Calculated properties

PmRhAs (space group I4₁md, No. 109), (1 1 2) surface plane | DFT (r2SCAN) | γ_surf: 1.1 J/m²
SrThPt2 (space group Pmmn), (001) surface | r2SCAN+rVV10 | γ_surf: 0.6 J/m²
B2 LuIr (space group Pm-3m), (110) surface | DFT (r2SCAN) | γ_surf: 1.8 J/m²
Ba2InN (space group P21/m), (10-1) surface | r2SCAN+rVV10 | γ_surf: 0.4 J/m²
KSiHS (space group Pnma, No. 62), (1 0 0) surface plane | r2SCAN+rVV10 | γ_surf: 0.5 J/m²
LiPt₂ (space group Fd3̄m, No. 227), (3 1 1) surface plane | DFT (PBE) | γ_surf: 1.3 J/m²
CoRhO₂(OH)₂ (space group Pm, No. 6), (2 0 1) surface plane, spin-unpolarized | r2SCAN+rVV10 (remark: may be polar) | γ_surf: 2.0 J/m²
CuKrAt (space group P4/nmm, No. 129), (1 0 1) surface plane | r2SCAN+D4 | γ_surf: 0.1 J/m²
SrIr2 (space group Fd-3m), (111) surface | DFT (PBE) | γ_surf: 1.1 J/m²
PtPb (space group P63/mmc), (10-11) surface | r2SCAN+rVV10 | γ_surf: 1.2 J/m²
fcc Sc, (3 3 1) surface plane | DFT (PBE) | γ_surf: 1.2 J/m²
CsRbPtGe (space group P2₁/m, No. 11), (0 1 0) surface plane | r2SCAN+rVV10 | γ_surf: 0.4 J/m²
Pt2Si (space group Fm-3m), (110) surface | DFT (PBE) | γ_surf: 1.2 J/m²
LuTaOs₂ (space group Fm3̄m, No. 225), (1 1 0) surface plane | DFT (r2SCAN) | γ_surf: 2.5 J/m²
KYNi4Ge4 (space group P4/mmm), (001) surface, another cut, no spin | DFT (r2SCAN) | γ_surf: 0.6 J/m²
Sr3Zr2O7 (space group I4/mmm), (110) surface | DFT (r2SCAN) | γ_surf: 1.0 J/m²
YPdPb (space group F4̄3m, No. 216), (1 0 0) surface plane | r2SCAN+rVV10 | γ_surf: 1.2 J/m²
BaAgSb (space group P6₃/mmc, No. 194), (0001) surface plane | r2SCAN+rVV10 | γ_surf: 0.9 J/m²
CaLa₂PtGe₂ (space group Pnma, No. 62), (2 0 1) surface plane | DFT (r2SCAN) | γ_surf: 0.9 J/m²
Zr₅CuSn₃ (space group P6₃/mcm, No. 193), (0001) surface plane | DFT (r2SCAN) | γ_surf: 1.6 J/m²
LiYPtSb (space group F-43m), (311) surface | DFT (r2SCAN) | γ_surf: 0.1 J/m²
TlCu₂Se₂ (space group I4/mmm, No. 139), (0 0 1) surface plane | DFT (PBE) | γ_surf: 0.1 J/m²
CeZr3 (space group Pm-3m), (100) surface | DFT (PBE) | γ_surf: 1.2 J/m²
Pd₄PbGeAs₂ (space group Imm2, No. 44), (1 0 1) surface plane | r2SCAN+rVV10 | γ_surf: 1.0 J/m²